Computed values

trigonal Sc6O (#162), uniaxial strain ε = -3% along [0001] | r²SCAN | volume 20.6 Å³ per atom
orthorhombic Zn7Se6Te (#44) | r2SCAN+D3(BJ)-ATM | volume 23.2 Å³ per atom